DFT results

Task: estimate the LAK on r²SCAN geometries result for an O atom (neighbours Ga at 1.85 Å (which has 4 O), Zn at 2.05 Å (5 O), Zn at 2.12 Å (5 O), In at 2.19 Å (5 O); 3.77 Å from the defect) at interstitial H (charge -1; as H on metal; nearest metals Zn at 1.6 Å, In at 1.9 Å, Zn at 2.6 Å, Ga at 3.0 Å and In at 3.3 Å) in InGaZnO4 in the amorphous phase (remark: such values missed their lab check; a learned potential made the glass; usually not the lowest form at this charge).
Answer: ¹⁷O NMR quadrupolar coupling parameter C_Q -1.43 MHz and quadrupolar asymmetry 0.87